Simulation summary

HSE06 predicts that a Co interstitial defect (Coᵢ) in AlN glass (averaged over sites) (remark: this method failed its lab check in oxides; a learned potential made the glass) has a (+2/+1) thermodynamic transition level above the valence band edge of 1.23 eV, a (+2/+1) thermodynamic transition level below the conduction band edge of 2.29 eV, a (+1/0) thermodynamic transition level above the valence band edge of 2.80 eV and a (+1/0) thermodynamic transition level below the conduction band edge of 0.71 eV.

r²SCAN+rVV10 gives amorphous La41Al28Hf17Si14 oxide (remark: a learned potential made the glass) a phonon heat capacity C_v(100 K) in the harmonic approximation of 0.169 kJ/(kg K), a phonon heat capacity C_v(150 K) in the harmonic approximation of 0.247 kJ/(kg K), a phonon heat capacity C_v(200 K) in the harmonic approximation of 0.308 kJ/(kg K), a phonon heat capacity C_v(250 K) in the harmonic approximation of 0.354 kJ/(kg K), a phonon heat capacity C_v(300 K) in the harmonic approximation of 0.389 kJ/(kg K) and a phonon heat capacity C_v(400 K) in the harmonic approximation of 0.436 kJ/(kg K).

r²SCAN+rVV10 predicts that Si₁₃.₂Zr₁₂.₅La₉.₁O₆₅.₂ glass (remark: a learned potential made the glass) has a material density of 4.64 g cm⁻³.

r²SCAN predicts that Hf–Y–O–N glass (21.2 at.% Hf, 19.6 at.% Y, 33.7 at.% O and 25.4 at.% N) (remark: a learned potential made the glass) has a static relative permittivity ε_r of 23.893.

r²SCAN with HSE06's shift predicts that Hf₁₄.₈Al₁₀.₁Ta₈.₇O₆₆.₄ glass (remark: a learned potential made the glass) has a calculated Tauc gap of 4.823 eV and a real part of the refractive index at 633 nm of 2.013.

r²SCAN+rVV10 gives Al–Hf–Si–La–O–N glass (27.4 at.% Al, 5.1 at.% Hf, 3.5 at.% Si, 3.1 at.% La, 56.6 at.% O and 4.3 at.% N) (remark: a learned potential made the glass; this method failed its lab check; its conductivities tend to be low) an Allen-Feldman thermal conductivity at 600 K of 1.26 W/m-K.

r²SCAN+rVV10 gives Si–Al–O–N glass (25.7 at.% Si, 11 at.% Al, 53.8 at.% O and 9.5 at.% N) (remark: a learned potential made the glass; this method failed its lab check; its conductivities tend to be low) an Allen-Feldman thermal conductivity at 100 K of 0.457 W/m-K, an Allen-Feldman thermal conductivity at 150 K of 0.675 W/m-K, an Allen-Feldman thermal conductivity at 200 K of 0.834 W/m-K, an Allen-Feldman thermal conductivity at 250 K of 0.951 W/m-K, an Allen-Feldman thermal conductivity at 400 K of 1.16 W/m-K and an Allen-Feldman thermal conductivity at 500 K of 1.23 W/m-K.

HSE06 predicts that an Au interstitial defect (Auᵢ) in Ta₂O₅ glass (averaged over sites) (remark: this method failed its lab check; a learned potential made the glass) has an effective correlation energy U for charge state +2 of -0.49 eV, an effective correlation energy U for charge state +1 of 2.72 eV and an effective correlation energy U for charge state 0 of -0.94 eV.

r²SCAN predicts that Si₂₂.₅Li₁₁.₆Y₆O₅₉.₈ glass (remark: a learned potential made the glass) has a static relative permittivity ε_r of 7.268.

r²SCAN+rVV10 predicts that Si–Ba–Al–B–O–N glass (35.7 at.% Si, 2.6 at.% Ba, 2.1 at.% Al, 2.1 at.% B, 11.5 at.% O and 46 at.% N) (remark: a learned potential made the glass) has a phonon heat capacity C_v(100 K) in the harmonic approximation of 0.175 kJ/(kg K), a phonon heat capacity C_v(150 K) in the harmonic approximation of 0.308 kJ/(kg K), a phonon heat capacity C_v(200 K) in the harmonic approximation of 0.431 kJ/(kg K), a phonon heat capacity C_v(250 K) in the harmonic approximation of 0.539 kJ/(kg K), a phonon heat capacity C_v(300 K) in the harmonic approximation of 0.630 kJ/(kg K) and a phonon heat capacity C_v(400 K) in the harmonic approximation of 0.767 kJ/(kg K).

r²SCAN+rVV10 gives amorphous Al62Si30Ba8 oxynitride with 34% N (remark: a learned potential made the glass) a mean Born effective charge (BEC) on aluminum atoms of 2.68 e, a mean Born effective charge (BEC) on barium atoms of 2.71 e, a mean Born effective charge (BEC) on nitrogen atoms of -2.23 e, a mean Born effective charge (BEC) on oxygen atoms of -1.93 e and a mean Born effective charge (BEC) on silicon atoms of 3.06 e.

r²SCAN+rVV10 predicts that Hf₂₂.₇Si₁₀.₇O₆₆.₇ glass (remark: a learned potential made the glass) has a phonon heat capacity C_v(100 K) in the harmonic approximation of 0.133 kJ/(kg K), a phonon heat capacity C_v(150 K) in the harmonic approximation of 0.199 kJ/(kg K), a phonon heat capacity C_v(200 K) in the harmonic approximation of 0.251 kJ/(kg K), a phonon heat capacity C_v(250 K) in the harmonic approximation of 0.292 kJ/(kg K), a phonon heat capacity C_v(300 K) in the harmonic approximation of 0.324 kJ/(kg K) and a phonon heat capacity C_v(400 K) in the harmonic approximation of 0.368 kJ/(kg K).